First-principles data

| crystal | case | theory | remark | result |
|---|---|---|---|---|
| Ga-Zn-O in the amorphous phase (Ga:Zn at. ratio 1:1) | interstitial H (charge 0; as H on metal; nearest metals Zn at 1.7 Å, Zn at 1.9 Å, Ga at 3.1 Å, Zn at 3.4 Å and Ga at 3.6 Å) | DFT-HSE06 | not checked against measurements; a learned potential made the glass; the structure isn't a minimum in HSE06 | ½[ε(q+1/q) − ε(q/q−1)], positive if this form is never stable, counting only the hydride at -1 2.46 eV |
| amorphous InGaZnO_x (In/Ga/Zn molar ratio 1/3/6) | interstitial H (charge 0; as H on metal; nearest metals Zn at 1.8 Å, Zn at 2.4 Å, Ga at 2.7 Å, Ga at 2.8 Å and In at 3.3 Å) | DFT-HSE06 | not checked against measurements; a learned potential made the glass; the structure isn't a minimum in HSE06 | ½[ε(q+1/q) − ε(q/q−1)], positive if this form is never stable, counting only the hydride at -1 2.26 eV |
| In-Ga-O in the amorphous phase (In:Ga at. ratio 1:2) | O vacancy (charge +1; the missing O was bonded to 1 In and 2 Ga; nearest metals Ga at 1.8 Å, Ga at 1.9 Å, In at 2.0 Å, Ga at 3.0 Å and Ga at 3.3 Å) | DFT-HSE06 | not checked against measurements; a learned potential made the glass | energy relative to the average of the two neighboring charge states (positive if this form is never stable) 1.10 eV |
| a-Ga2O3 | O vacancy with one H 2.9 Å away (charge 0; as H on metal; the missing O was bonded to 3 Ga; the metals nearest to the vacant site are Ga at 1.4 Å, Ga at 1.8 Å, Ga at 2.6 Å, Ga at 3.4 Å and Ga at 3.5 Å) | DFT-HSE06 | not checked against measurements; a learned potential made the glass | energy relative to the average of the two neighboring charge states (positive if this form is never stable) 1.21 eV |
| Ga-Zn-O in the amorphous phase (Ga:Zn at. ratio 5:1) | interstitial H (charge 0; as unbonded H; nearest metals Zn at 2.4 Å, Ga at 2.6 Å, Ga at 2.7 Å, Ga at 2.7 Å and Ga at 2.8 Å) | DFT-HSE06 | not checked against measurements; a learned potential made the glass | ½[ε(q+1/q) − ε(q/q−1)], positive if this form is never stable, counting only the hydride at -1 2.15 eV |
| amorphous InGaZnO4 of low density (5.24 g/cm³) | interstitial H (charge 0; as H on metal; nearest metals Zn at 1.7 Å, Zn at 1.8 Å, In at 3.0 Å, Zn at 3.1 Å and Ga at 3.5 Å) | DFT-HSE06 | not checked against measurements; a learned potential made the glass; the structure isn't a minimum in HSE06 | ½[ε(q+1/q) − ε(q/q−1)], positive if this form is never stable, counting only the hydride at -1 2.42 eV |
| In-Ga-O in the amorphous phase (In:Ga at. ratio 1:1) | interstitial H (charge 0; as H on metal; nearest metals Ga at 1.9 Å, Ga at 2.5 Å, In at 2.7 Å, Ga at 2.7 Å and In at 2.7 Å) | DFT-HSE06 | not checked against measurements; a learned potential made the glass | ½[ε(q+1/q) − ε(q/q−1)], positive if this form is never stable, counting only the hydride at -1 2.09 eV |
| amorphous InGaZnO_x (In/Ga/Zn molar ratio 1/1/2) | interstitial H (charge 0; as H on metal; nearest metals Zn at 1.7 Å, In at 2.2 Å, Zn at 2.4 Å, Zn at 2.6 Å and Zn at 3.2 Å) | DFT-HSE06 | not checked against measurements; a learned potential made the glass; the structure isn't a minimum in HSE06 | ½[ε(q+1/q) − ε(q/q−1)], positive if this form is never stable, counting only the hydride at -1 2.25 eV |